Calculated properties

BaSn5 (P6/mmm) / RPBE / volume per atom: 32.0 Å3/atom